Simulation summary

silicon, C_i-C_i pair, charge -1, spin 1/2, about Cs symmetry, nucleus: Si with 4 Si at 2.32 to 2.36 Å, 3.43 Å from the atom with the most spin, mean of 2 alike by r²SCAN on HSE06 geometries -> net spin on the atom (in its Voronoi cell) 0.032 electrons
3C-silicon carbide, C_i defect, 3C polytype, charge 0, spin 1, about D2d symmetry, nucleus: Si with 4 C at 1.87 to 1.89 Å, 7.33 Å from the atom with the most spin, mean of 8 alike by hybrid DFT (HSE06) -> net spin on the atom (in its Voronoi cell) 0.002 electrons, net s spin on the atom (in its PAW sphere) 0.001 electrons
m-hafnium oxide, N_O-N_O pair, charge -1, spin 1/2, on the O site with 4 Hf at a mean 2.20 Å and the O site with 4 Hf at a mean 2.20 Å, about Ci symmetry, nucleus: Hf with 6 O at 2.04 to 2.26 Å and 1 N at 2.17 Å, 2.17 Å from the atom with the most spin, mean of 2 alike by r²SCAN on HSE06 geometries (remark: this charge is never the stable one) -> net spin on the atom (in its Voronoi cell) 0.008 electrons